1. single gas-phase pair of neutral Na and Pd atoms, lowest state found, impact parameter b = 0, vs. E$_{cm}$: scalar-relativistic Hartree-Fock (remark: not checked against measurements) distance of closest approach (at 1000 eV) 0.4984 Å, distance of closest approach (at 3000 eV) 0.3295 Å
2. Ag (Fm-3m), Hf on Ag's site: r²SCAN (remark: the same calculation in PBEsol missed its lab check) relaxation volume 3.1 Å³, slope of the formation energy with tensile biaxial strain in the (111) plane -22 meV/%, slope of the formation energy with tensile strain under uniaxial stress along [100] -3 meV/%